DFT results

monoclinic NPtSr₆ (space group C2/m)
functional: r²SCAN+rVV10
net moment: 0.07 μB/atom

cubic Ni₄ZnZr(1 1 0) surface (space group F-43m), top layer half a plane of Ni, then ZrNi₂Zn
functional: r²SCAN
surface energy: 2.27 J/m2